Calculated properties

According to LDA, a two-dimensional (2D) nanosheet of GeBiSbS<sub>4</sub> (remark: doubtful) has an ionization energy of 6.22 eV.
According to r²SCAN, a two-dimensional (2D) nanosheet of WS<sub>2</sub> (-1% biaxial strain in its plane) has an ionization energy of 5.86 eV.
At the HSE06 level, a two-dimensional (2D) nanosheet of Sn<sub>4</sub>Se<sub>3</sub>Te shows an ionization energy of 4.21 eV.
At the HISS+SOC level, a sheet of Hf4ZrSe10 shows an ionization energy of 6.31 eV.
According to HSE06, a sheet of WMoS3Se (-1% uniaxial strain in its plane, at right angles to a shortest lattice vector) (remark: doubtful) has an ionization energy of 6.26 eV.
At the r²SCAN level, a sheet of ScGeBiTe4 (remark: doubtful) shows an ionization energy of 6.01 eV.
According to sX-LDA, a two-dimensional (2D) nanosheet of Sn<sub>2</sub>SeTe has an ionization energy of 4.30 eV.
According to HSE06@PBE, a two-dimensional (2D) nanosheet of InGaSSe (+0.75% biaxial strain in its plane) has an ionization energy of 5.87 eV.
According to PBEsol, a sheet of Sb2S3 has an ionization energy of 5.58 eV.
At the MS0 level, a two-dimensional (2D) nanosheet of TiSn<sub>3</sub>Se<sub>8</sub> (+1.5% uniaxial strain in its plane, at right angles to a shortest lattice vector, other dimensions held) shows an ionization energy of 6.01 eV.
According to r²SCAN, a two-dimensional (2D) nanosheet of Ga<sub>2</sub>TeSe (remark: doubtful) has an ionization energy of 5.76 eV.
At the PBEsol level, a two-dimensional (2D) nanosheet of Pb<sub>2</sub>SeTe (on the lattice of Sn2SeTe) (remark: doubtful) shows an ionization energy of 4.24 eV.
At the r²SCAN level, a two-dimensional (2D) nanosheet of CeNI shows an ionization energy of 6.37 eV.
According to r²SCAN, a two-dimensional (2D) nanosheet of VOCl (+4.8% biaxial strain in its plane) has an ionization energy of 6.07 eV.
According to PBEsol, a two-dimensional (2D) nanosheet of Ge<sub>2</sub>SeTe (+1.5% uniaxial strain along a shortest lattice vector) (remark: doubtful) has an ionization energy of 4.34 eV.
According to HLE17, a two-dimensional (2D) nanosheet of NbSe<sub>2</sub>Cl<sub>2</sub> (-2% uniaxial strain in its plane, at right angles to a shortest lattice vector) has an ionization energy of 6.90 eV.
At the LDA level, a sheet of Ga4TeSeS2 (-1.5% uniaxial strain along a shortest lattice vector) (remark: doubtful) shows an ionization energy of 5.53 eV.
At the HSEsol level, a two-dimensional (2D) nanosheet of InSiTe<sub>3</sub> (+3% biaxial strain in its plane) shows an ionization energy of 5.92 eV.
According to r²SCAN, a sheet of SnGeS3 (+3% biaxial strain in its plane) has an ionization energy of 6.10 eV.
According to LDA, a two-dimensional (2D) nanosheet of InTe has an ionization energy of 5.66 eV.
According to r²SCAN, a sheet of TiS2 (on the lattice of HfS2) has an ionization energy of 6.64 eV.
At the r²SCAN level, a sheet of SnSSe (remark: doubtful) shows an ionization energy of 6.69 eV.
At the PBEsol level, a two-dimensional (2D) nanosheet of B<sub>2</sub>NSb (+0.75% biaxial strain in its plane) shows an ionization energy of 4.54 eV.
According to HSE06, a two-dimensional (2D) nanosheet of Ge<sub>2</sub>Bi<sub>2</sub>S<sub>5</sub> has an ionization energy of 6.19 eV.